Calculated properties

| compound | symmetry | case | functional | result |
|---|---|---|---|---|
| ordered Ta0.625Nb0.375W | Cmm2, No. 35 | Hf_Ta defect (site 5 of 5), 10% Hf doping | DFT (r2SCAN) | electronic DOS in a window of about ±0.4 eV centered on the Fermi energy 0.774 states/eV per atom |
| Au2 Rh1 Sr8 | C2/m, No. 12 | - | DFT (r2SCAN) | electronic DOS in a window of about ±0.4 eV centered on the Fermi energy 0.665 states/eV per atom |
| Cr1 Fr1 N2 | Fd-3m, No. 227 | neutral Cr_i defect, simulation box of 32 atoms | rVV10 | electronic DOS in a window of about ±0.4 eV centered on the Fermi energy 0.455 states/eV per atom; spin polarization ratio near the Fermi energy -1.32 %; net magnetic moment of the simulation cell (spin only) 2.756 μB; maximum spin magnetic moment on a single atom 2.891 μB |
| Pt1 S1 Se1 | R-3m, No. 166 | - | rVV10 | electronic DOS in a window of about ±0.4 eV centered on the Fermi energy 0.167 states/eV per atom |